DFT results

| crystal | space group | observed | method | remark | energy of formation [eV per atom] |
|---|---|---|---|---|---|
| pyrite-type SnO2 | - | SnO2 (cassiterite, P42/mnm): formation enthalpy -580.74 kJ/mol, or -2.0063 eV/atom (298 K) | DFT (PBE) | doubtful: it includes the strain energy of another functional's geometry | -1.54 |
| orthorhombic BAlNP | #26 | - | rSCAN | doubtful: it includes the strain energy of another functional's geometry | -0.67 |
| triclinic SnSi3S4Se4 | #1 | - | MACE-MPA-0 (machine-learned potential) | - | -0.48 |
| Al2AsSb | R3m | - | PET-OMAD-S (machine-learned potential) | - | -0.24 |